First-principles data

* cleavage of the ring–SiI$_{2}$ bond in cyclo[CH(SiI$_{2}$)CHCHCHCH]*, giving (Cp)* and SiI$_{2}$*, on the (110) face of the tetragonal phase of MoSi$_{2}$ terminated by Mo/Si: r2SCAN+rVV10//rev-vdW-DF2 (remark: the same calculation in rev-vdW-DF2 missed its lab check) intrinsic activation energy of the surface step, from the adsorbed reactant 1.07 eV